We ran r2SCAN meta-GGA on intermetallic La6RhZn5 in Immm and found that its width of hyperbolic range is 0.00 eV and its mean interband ε2 from 800 to 2500 nm is 39.